We ran WC on AgCNTe [Pnnm] and found that its theoretical smallest direct gap is 1.976 eV.

We ran r²SCAN on zinc aluminate spinel (-1.5% uniaxial strain along [111]) and found that its lattice constant a is 8.057 Å, its density is 4.658 g/cm³, its mean distance to the nearest neighbour is 1.910 Å, its shortest distance from Zn to its first shell of neighbours is 1.932 Å, its longest distance from Zn to its first shell of neighbours is 1.944 Å and its mean transverse strain is 0.335 %. Experiment gives unstrained ZnAl2O4 (Fd-3m) a density of 4.5 g/cm³. Experiment gives unstrained ZnAl2O4 (spinel, Fd-3m) a = 8.086 Å (X-ray diffraction).

We ran GGA-PBEsol on Cu2GeTe3 (copper germanium telluride) [Imm2] (-1.5% uniaxial strain along [001]) (remark: without LO-TO splitting) and found that its highest zone-center phonon is 218 cm-1.

When B4PAsSb2 [Amm2] (+0.75% biaxial strain in the (010) plane) is calculated with r²SCAN, the volume is 15.5 Å³/atom.